Calculations on an N atom (in C2H7NSSb; bonded to 2 C and Sb; accepting an H bond from O) of the adsorbed product of the step O-Sb(NMe2)2* + H2S → O-Sb(NMe2)(SH)* + HNMe2 (earlier: Sb(NMe2)3 binds at O-H and loses NMe2 as HNMe2) on silanol-terminated SiO2 (α-cristobalite, (101) face) with 4.9 single ≡Si–OH sites per nm² (coverage 0.61 per nm²) with r2SCAN ΔSCF on r2SCAN+rVV10 geometries (remark: its lab check passed, but had no case like this; the product may have lower forms; less sure, as electrons probably drifted into a level that the hole pulls down) yield a N 1s core-level binding energy (CLBE, from the surface's pre-adsorption vacuum level, aligned to one measured peak) of 404.34 eV.
Calculations on the etch step (*Ge)(*GeH)GeF2 → the surface without it + GeF2(g) (GeF2 leaving; once the site has reacted with 1 HF) on Ge(110) surface with each topmost Ge atom bonded to one H atom (1.36 nm² cell) with HSE06-D3(BJ)//r2SCAN+rVV10 with a ωB97M-V cluster correction (remark: r2SCAN+rVV10 missed its lab check on desorption) yield a ΔEr (final state: separated products) of 1.17 eV and a desorption energy E_des of the volatile product of 0.41 eV.